Calculations on ordered Mg0.125Cd0.875Te (space group No. 216) with MPB, on r2SCAN+rVV10 with the gap of HSE06 yield a lower wavelength bound of a waveguide's anomalous-dispersion regime of 981 nm.

With MPB, on r2SCAN with the gap of HSE06, we obtain for ThSiO4 (space group No. 88) a lower wavelength bound of a waveguide's anomalous-dispersion regime of 519 nm.

With MPB, on r2SCAN with the gap of HSE06, we obtain for 2H-CuScO2 a lower wavelength bound of a waveguide's anomalous-dispersion regime of 773 nm.

With MPB, on r2SCAN+rVV10 with the gap of HSE06, we obtain for In4Al15BAs20 (space group No. 1) a lower wavelength bound of a waveguide's anomalous-dispersion regime of 706 nm.

With MPB, on r2SCAN+rVV10 with the gap of HSE06, we obtain for Li2C2 (space group Immm) a lower wavelength bound of a waveguide's anomalous-dispersion regime of 760 nm.

Calculations on scheelite ZrGeO4 with MPB, on r2SCAN with the gap of HSE06 yield a lower wavelength bound of a waveguide's anomalous-dispersion regime of 525 nm.

Calculations on Be2SiC2 (space group No. 186) with MPB, on r2SCAN with the gap of HSE06 (remark: the shortest wavelength that was tried) yield a lower wavelength bound of a waveguide's anomalous-dispersion regime of 1137 nm.

With MPB, on r2SCAN+rVV10 with the gap of G0W0@r2SCAN, we obtain for MgBe7Te8 (space group No. 5) (gap: G0W0) a lower wavelength bound of a waveguide's anomalous-dispersion regime of 606 nm.

Calculations on CaSiN2 (space group No. 122) with MPB, on r2SCAN with the gap of HSE06 yield a lower wavelength bound of a waveguide's anomalous-dispersion regime of 573 nm.

Calculations on SiS (space group No. 62) with r2SCAN+D4 with the gap of HSE06 yield a lower wavelength bound of a waveguide's anomalous-dispersion regime of 2388 nm.

Calculations on BeSi3B21P3 (space group No. 6) with MPB, on r2SCAN with the gap of HSE06 (remark: the shortest wavelength that was tried) yield a lower wavelength bound of a waveguide's anomalous-dispersion regime of 704 nm.

Calculations on Lu3TaNb2O12 (space group No. 15) with MPB, on r2SCAN with the gap of HSE06 yield a lower wavelength bound of a waveguide's anomalous-dispersion regime of 551 nm.